Computed values

[r2SCAN+rVV10] Cl/Si(001)-(2×1), neutral Al atom on Si's site, surface supercell of 2.36 nm²: average Al–host bond length for Al in the sixth atomic layer = 2.42 angstrom, mean length of the Al atom's bonds to the host (in the ninth atomic layer) = 2.42 Å, mean length of the Al atom's bonds to the host (in the top atomic layer, without that site's Cl) = 2.42 Å
[r²SCAN] amorphous In-Ga-O with In:Ga = 1:1, O atom (bonded to 2 In and 1 Ga; 3.37 Å from the defect) at interstitial H (charge +1; as a hydroxyl; nearest metals Ga at 2.3 Å, Ga at 2.3 Å, Ga at 2.5 Å, Ga at 2.9 Å and In at 3.2 Å) (remark: such values missed their lab check; a learned potential made the glass; the sign means little, as η is near 1): ¹⁷O quadrupole coupling constant (C_Q) = 4.94 MHz, asymmetry ηQ of the quadrupole coupling tensor = 0.93
[HSE06-D3(BJ)//r2SCAN+rVV10] amorphous Si3N4 with 4.3 NH2 and 4.3 NH per nm², reaction N-H* + Ru(EtCp)2 → N-Ru(EtCp)* + EtCpH (Ru(EtCp)2 = bis(ethylcyclopentadienyl)ruthenium) at a full inhibitor layer of HCOOH (bound by HCOOH + NH2* → CHO2* + NH3; 4.3 per nm²), less one molecule per cell,, 1.16 nm² cell (remark: not checked against measurements; its edge-sharing tetrahedra may be unusually reactive; one patch of a glass that a learned potential made; the separated products may be too high; the slab has a lower form): ΔE, separated reactants → separated products = 2.32 eV
[RPBE on r2SCAN geometries] interstitial Rh in amorphous Ru37Ta37N26, largest interstitial voids as initial sites, relaxed, arithmetic mean over sites (remark: not checked against measurements; a learned potential made the glass): solution energy referenced to bulk Rh = 0.70 eV
[LAK + Boltzmann transport with a constant mean free path] CaRhIn (Pnma), r2SCAN structure, axes b < a < c (remark: the same calculation in r2SCAN missed its lab check; a component's sign depends on the scattering that is assumed): ordinary RH (B ∥ a, B → 0, 295 K) = -1.43 ×10⁻¹⁰ m³/C, ordinary Hall coefficient for B ∥ b and ωcτ ≪ 1 at 295 K (RH < 0 for electrons) = -6.57 ×10⁻¹⁰ m³/C, RH (ordinary, B → 0, B ∥ c, T = 295 K, negative if electron-like) = -0.971 ×10⁻¹⁰ m³/C, direction-averaged ordinary low-field Hall coefficient RH at 295 K (negative for electrons) = -2.99 ×10⁻¹⁰ m³/C
[HSE06-D3//r2SCAN+rVV10] SF4 adsorbed on bare α-Al2O3(0001), coverage 0.73 per nm², intact (remark: not checked against measurements; partly dissociated, with a bond stretched by over 18%; at best metastable, as a reacted form is lower in r2SCAN+rVV10): E_ads (negative for stable adsorption) = -1.66 eV
[LAK on r2SCAN geometries] amorphous indium gallium zinc oxide with an atomic ratio of In:Ga:Zn = 2:2:1, O atom (bonded to 2 In and 2 Zn at 1.93 to 2.31 Å), defect-free, melt-quenched sample 1 (remark: such values missed their lab check; a learned potential made the glass): ¹⁷O quadrupole coupling constant (C_Q) = 2.77 MHz
[ωB97M-V/C-PCM//B3LYP-D4] aqueous cleavage of the Si-H bond of Si-H at a corner of a ten-atom cage cut from silicon and capped with H, as on a (111) face (a cluster model of silicon) by HF2⁻, plus 3 explicit H2O, etchant conc. 1 M, proceeding associatively (remark: this method missed its lab check): Gibbs free energy of activation ΔG‡ at 25 °C for the greatest climb from the reactants or any previously reached minimum = 128.1 kJ mol⁻¹, log10 of the Eyring rate constant per bond (s⁻¹) at 25 °C and 1 M etchant = -9.6
[LAK ΔSCF on r2SCAN geometries] a-InGaZnO4 cooled at a rate of 3 × 10¹² K/s, Ga atom (neighbours O at 1.81, 1.82 and 1.92 Å; H at 1.66 Å; nearest metal Zn at 3.05 Å; 1.66 Å from the defect) at an O vacancy holding two H (charge 0; as two H on metals; the missing O was bonded to 2 In and 1 Ga; nearest metals Ga at 1.9 Å, In at 2.0 Å, In at 2.5 Å, Zn at 3.1 Å and Ga at 3.4 Å) (remark: not checked against measurements; a learned potential made the glass): Ga 2p binding energy relative to the average for gallium in the defect-free film = 0.20 eV
[rev-vdW-DF2] ethylcyclopentadienyl adsorbates on rhodium (211), A = 1.78 nm² (remark: not checked against measurements; a forced packing, past saturation): average formation energy per adsorbate at a coverage of 3.9 nm⁻², relative to gas-phase CH4 and H2 = 5.86 eV
[ωB97M-V/C-PCM//B3LYP-D4] aqueous cleavage of the B-O bond of [B(OH)F2-OSiH3]⁻ (a cluster model of borosilicate glass) by water, 3 further explicit waters, in pure water, dissociative path (remark: this method missed its lab check; no saddle was found, so a constrained structure stands in for it; in ωB97M-V/SMD it lies below a neighboring minimum, so is no barrier from that side): relative free energy of TS2 at 25 °C (B-O bond formation, separated reactants taken as zero) = 86.8 kJ mol⁻¹
[harmonic transition-state theory on RPBE//rev-vdW-DF2] Si2H6* → SiH3SiH2* + H* on Mo(110) precovered with 8.0 O/nm², A = 1.12 nm² (remark: the layer rearranges into a higher form than its reference, and a lower one may exist): log10(sr) at 300 °C, with sr the reactive sticking coefficient without blocking by the layer = 0.0